{"compound": "ZnInGaO4 (indium gallium zinc oxide)", "space_group": "R3m", "system": "Pb_In defect, modeled as ordered, charge state q = +1", "method": "HSE06", "on-site force constant of Pb (softest direction) [eV/Å²]": 14.0, "on-site force constant of Pb (intermediate direction) [eV/Å²]": 26.0, "on-site force constant of Pb (stiffest direction) [eV/Å²]": 26.0}